We ran PBEsol on Sc2ZnN (P63/mmc) (wavelength: 633, thickness: 10) and found that its redness (a*) is -5, its b* (yellowness/blueness) is 1, its chroma C* is 5, its fraction of incident solar radiation absorbed by a flat surface is 45 %, its daylight transmittance at a film thickness of 10 nm is 44 % and its width of the hyperbolic energy window is 0.00 eV. When orthorhombic KNb2S4 (Imm2) (wavelength: 1240, thickness: 10) is calculated with r2SCAN, the redness (a*) is -1, the b* (yellowness/blueness) is -10, the chroma C* is 10, the fraction of incident solar radiation absorbed by a flat surface is 72 %, the daylight transmittance at a film thickness of 10 nm is 60 % and the width of the hyperbolic energy window is 0.55 eV. We ran r2SCAN on triclinic Hf7N8 (P-1) (wavelength: 633, thickness: 10) and found that its redness (a*) is -1, its b* (yellowness/blueness) is 57, its chroma C* is 57, its fraction of incident solar radiation absorbed by a flat surface is 39 %, its daylight transmittance at a film thickness of 10 nm is 69 % and its width of the hyperbolic energy window is 0.00 eV. When cubic Sc3SiC (Pm-3m) (wavelength: 365, thickness: 10) is calculated with r2SCAN, the redness (a*) is 0.00, the b* (yellowness/blueness) is 4, the chroma C* is 4, the fraction of incident solar radiation absorbed by a flat surface is 55 %, the daylight transmittance at a film thickness of 10 nm is 29 % and the width of the hyperbolic energy window is 0.00 eV. When monoclinic Ba4SI3 (P2/c) (wavelength: 1550, thickness: 10) is calculated with PBEsol, the redness (a*) is 26, the b* (yellowness/blueness) is 45, the chroma C* is 52, the fraction of incident solar radiation absorbed by a flat surface is 50 %, the daylight transmittance at a film thickness of 10 nm is 87 % and the width of the hyperbolic energy window is 0.00 eV. When NaHf3S6 (C2/m) (wavelength: 633, thickness: 10) is calculated with r²SCAN+rVV10, the redness (a*) is 1, the b* (yellowness/blueness) is -18, the chroma C* is 18, the fraction of incident solar radiation absorbed by a flat surface is 71 %, the daylight transmittance at a film thickness of 10 nm is 86 % and the width of the hyperbolic energy window is 0.78 eV. We ran r2SCAN on rhombohedral HfSBr (R3m) (wavelength: 633, thickness: 10) and found that its redness (a*) is -2, its b* (yellowness/blueness) is -9, its chroma C* is 10, its fraction of incident solar radiation absorbed by a flat surface is 73 %, its daylight transmittance at a film thickness of 10 nm is 80 % and its width of the hyperbolic energy window is 0.68 eV.